1. WS2, recoiling S atom, 2H polytype, bonded to 3 W, 150-atom cell at 0 K, at r2SCAN+rVV10's lattice, kicked along [-1 0.04 0.96 0.42], 4° from pointing at a bonded neighbour, on a line that passes 0.2 Å from the W atom 2.4 Å ahead, one trajectory after a recoil of 17.2 eV: r²SCAN molecular dynamics distance of the struck atom from its site (at 39.36 fs) 0.92 Å, distance of the struck atom from its site (at 58.39 fs) 1.89 Å, distance of the struck atom from its site (at 87.58 fs) 2.74 Å, distance of the struck atom from its site (at 135.36 fs) 3.27 Å, distance of the struck atom from its site (at 196.19 fs) 4.58 Å, distance of the struck atom from its site (at 297.05 fs) 4.85 Å
2. hexagonal Ga1 N1 in P63mc, recoil event initiated on the nitrogen sublattice, wurtzite phase, 20.6 eV PKA bonded to 4 Ga, 192 atoms, T = 0 K, launched ~3° off [10-10] and 59° off the vector to a bonded neighbor, aimed to miss the Ga atom 3.7 Å ahead by 0.5 Å, one MD run: r²SCAN molecular dynamics distance of the struck atom from its site (at 26.18 fs) 2.79 Å, distance of the struck atom from its site (at 38.98 fs) 2.98 Å, distance of the struck atom from its site (at 59.05 fs) 3.43 Å, distance of the struck atom from its site (at 87.85 fs) 4.56 Å, distance of the struck atom from its site (at 130.68 fs) 4.73 Å, distance of the struck atom from its site (at 195.51 fs) 4.73 Å